DFT results

p(2×1)-O/Mo(110) (0.5 ML, threefold hollow), intact adsorbed (benzene)(1,3-cyclohexadiene)ruthenium, coverage 0.89 × 10¹⁴ cm⁻² | r2SCAN on r2SCAN+rVV10 geometries (remark: partly dissociated, with a bond stretched by over 18%; at best metastable, as a reacted form is lower) | Φ (with adsorbate) 3.92 eV
bare (0001)-oriented ruthenium surface, intact adsorbed HNMe2, coverage 0.99 × 10¹⁴ cm⁻² | r2SCAN on r2SCAN+rVV10 geometries | Φ (with adsorbate) 3.99 eV